NiPdO$_2$ (R$\bar{3}$m) | PBEsol | min. optical phonon freq. at Γ (imag. as negative) 147.6 cm-1